{"compound": "CS14", "space_group": "R-3m", "system": "+1.5% (0001) biaxial strain", "method": "r²SCAN+D3(BJ)", "conduction-band effective mass [m_e]": 0.58}
{"compound": "half-Heusler NiTiGe", "space_group": "F-43m", "system": "+0.8% axial strain in the [111] direction", "method": "PBEsol", "conduction-band effective mass [m_e]": 0.88}
{"compound": "NaLuAg2Cl6", "space_group": "R3", "system": "at 6 GPa", "method": "HSE06", "conduction-band effective mass [m_e]": 0.40}
{"compound": "C6H3F3", "space_group": "C2/c", "system": "at 6 GPa", "method": "r²SCAN+D3(BJ)", "conduction-band effective mass [m_e]": 2.86}
{"compound": "scheelite-type SrMoO4", "space_group": "I41/a", "system": "at 4 GPa", "method": "r²SCAN", "conduction-band effective mass [m_e]": 2.65}
{"compound": "X2 phase YSO", "system": "+1% (010) biaxial strain", "method": "PBEsol", "conduction-band effective mass [m_e]": 0.54}
{"compound": "Sb2SeO6", "space_group": "Ccce", "method": "SCAN", "remark": "doubtful", "conduction-band effective mass [m_e]": 0.60}
{"compound": "FeSi2 (iron disilicide)", "space_group": "Cmce", "system": "at p = 6 GPa", "method": "OFR2", "conduction-band effective mass [m_e]": 5.60}
{"compound": "Cs2TlCl5", "space_group": "I4mm", "system": "-1.5% uniaxial strain along [110]", "method": "LDA", "conduction-band effective mass [m_e]": 0.44}
{"compound": "ReVMo2Te8", "space_group": "Imm2", "system": "-1% (010) biaxial strain", "method": "r²SCAN+rVV10", "conduction-band effective mass [m_e]": 0.84}
{"compound": "C13H17I2N5O2Pt", "space_group": "P-1", "method": "r²SCAN+D3(BJ)", "conduction-band effective mass [m_e]": 3.85}
{"compound": "C7H11NO5", "space_group": "P-1", "method": "rVV10", "remark": "doubtful", "conduction-band effective mass [m_e]": 7.53}
{"compound": "Mn2GeCl6", "space_group": "C2/m", "system": "on the lattice of Mn2GeBr6", "method": "r²SCAN", "remark": "doubtful", "conduction-band effective mass [m_e]": 2.43}
{"compound": "Cu2SiSe3", "space_group": "Cmc21", "method": "MVS", "conduction-band effective mass [m_e]": 0.51}
{"compound": "BeP2 (beryllium diphosphide)", "space_group": "P21/c", "system": "+1% (010) biaxial strain", "method": "r²SCAN", "remark": "doubtful", "conduction-band effective mass [m_e]": 0.49}
{"compound": "Zn6MgS6Se", "space_group": "R3m", "system": "-1% (0001) biaxial strain", "method": "PBEsol", "conduction-band effective mass [m_e]": 0.17}
{"compound": "corundum-type indium(III) oxide", "system": "shear strain of +0.75% between the [0001] and [1-100] directions", "method": "r²SCAN", "remark": "doubtful: the differences between the cells may be largely numerical noise or rounding", "conduction-band effective mass [m_e]": 0.19, "expt.": "unstrained In2O3 (Ia-3): electron mass = 0.3 m_e (density-of-states)"}
{"compound": "zinc blende magnesium selenide", "space_group": "F-43m", "system": "shear strain of +3.38% between the [001] and [110] directions", "method": "HISS+SOC", "conduction-band effective mass [m_e]": 0.21}
{"compound": "Ta2Se5", "space_group": "Pmmn", "system": "-2% (001) biaxial strain", "method": "GLLB-SC", "conduction-band effective mass [m_e]": 0.45}
{"compound": "F (fluorine)", "space_group": "R-3m", "system": "at p = 8 GPa", "method": "HSE06+D3", "remark": "doubtful: two programs disagree under rVV10", "conduction-band effective mass [m_e]": 1.12}
{"compound": "In4SiS4", "space_group": "Cc", "system": "+2% axial strain along [010] at fixed cross-section", "method": "PBEsol", "remark": "doubtful", "conduction-band effective mass [m_e]": 0.26}
{"compound": "Pb4SnSeTe4", "space_group": "I4/mmm", "method": "PBEsol", "remark": "doubtful: the gap is so narrow that the bands may be inverted", "conduction-band effective mass [m_e]": 0.16}
{"compound": "SnIn2Br2I4", "space_group": "C2/m", "method": "r²SCAN", "conduction-band effective mass [m_e]": 0.31}
{"compound": "AuSr2LiO4", "space_group": "P4/mmm", "system": "+2% (001) biaxial strain, out-of-plane dimension fixed", "method": "HSE06", "conduction-band effective mass [m_e]": 0.88}
{"compound": "C3H12AlN", "space_group": "R3m", "method": "rVV10", "remark": "doubtful", "conduction-band effective mass [m_e]": 1.75}
{"compound": "rock salt zinc oxide", "space_group": "Fm-3m", "method": "PBEsol", "conduction-band effective mass [m_e]": 0.19, "expt.": "ZnO (P63mc): electron mass = 0.27 m_e (mean value)"}
{"compound": "ZrSrN2", "space_group": "I-42d", "system": "at p = 6 GPa", "method": "r²SCAN-L", "conduction-band effective mass [m_e]": 0.74}
{"compound": "SnBa2Te3", "space_group": "C2/c", "system": "+1.5% (001) biaxial strain, out-of-plane dimension fixed", "method": "AM05", "conduction-band effective mass [m_e]": 0.33}
{"compound": "C12H16Cl4N2O6Pt", "space_group": "P-1", "method": "HSE06+D3(BJ)", "conduction-band effective mass [m_e]": 2.54}
{"compound": "SnCl3Br", "space_group": "Pmn21", "system": "at p = 0.5 GPa", "method": "r²SCAN+D3(BJ)", "conduction-band effective mass [m_e]": 0.75}
{"compound": "Sb2Si3S9", "space_group": "P63/m", "system": "+2% (0001) biaxial strain", "method": "r²SCAN+D3(BJ)", "conduction-band effective mass [m_e]": 0.83}
{"compound": "C3H5ClN2O", "space_group": "P21/c", "method": "r²SCAN+D3(BJ)", "conduction-band effective mass [m_e]": 2.04}